| crystal | case | theory | net spin moment inside the atomic spheres of the SiF₂ at 488.8 fs [μ_B] | net spin moment inside the atomic spheres of the SiF₂ at 572.8 fs [μ_B] | net spin moment inside the atomic spheres of the SiF₂ at 652.3 fs [μ_B] |
|---|---|---|---|---|---|
| Si₀.₅Ge₀.₅(100)-(2 × 1) with singly H-capped dimer atoms and 4.9 × 10¹⁴ cm⁻² of H replaced by F | recoil ejection of SiF2 from the surface, 1.22 nm² cell, 0 K, one simulation of a 5.502 eV kick along the outward normal to the whole SiF₂ unit, which is anchored by 2 Si-Si bonds and whose Si sits 3.01 Å below the top atom | r2SCAN molecular dynamics | 0.00 | 0.00 | 0.00 |